r2SCAN+rVV10 predicts that the ligand transfer F* + Hacac → acac* + HF, which hands acac to a top Ga atom (originally bonded to 3 N and 3 F) on GaN(0001) at θ(F) = 0.75 ML with respect to top-layer Ga (in-plane supercell area: 1.40 nm2) (remark: other bonds change too; the polar slab has an unscreened field) has a length of the new O-Ga bond in the product of 1.91 Å.